Calculated properties

Compound, Case, Theory, Remark, E_seg relative to a substitutional site in bulk Rh (negative if bound) [eV]
Ag at the Rh(111)/α-Al2O3(0001) coincidence interface with Al-terminated α-Al2O3, "substituting on the most open Rh site, one solute atom per 0.75 nm², matched at 3:1 surface cells, rotated by 30°, Al2O3 strained by -2.2% and -2.2%", r²SCAN, "not checked against measurements; an idealized interface, with no sites tried inside the Al2O3; the cell's two interfaces act on each other across the thin layer; the host has moments that may be an artifact", -0.07
Ni solute at the Σ9(114)[1-10] STGB in fcc Rh, "solute at the Rh site with the most free volume, 1 atom per 1.23 nm²", r²SCAN, this method missed its lab check, 0.05